First-principles data

r2SCAN+U+rVV10 gives V3O7 (Pmmn) an energy above hull of 43 meV/atom and a density of 3.65 g/cm³. Measurements on V3O7 (C2/c) find a density of 3.58 g/cm³.
r2SCAN gives hexagonal Ti5Si3C (P63/mcm) an electron phonon coupling lambda of 0.61, a three lowest branches share of lambda of 43 %, a superconducting temperature of 3.0 K, a superconducting temperature anisotropic of 3.3 K, a superconducting temperature by McMillan's formula of 3.6 K and a superconducting temperature by Allen and Dynes formula of 3.7 K.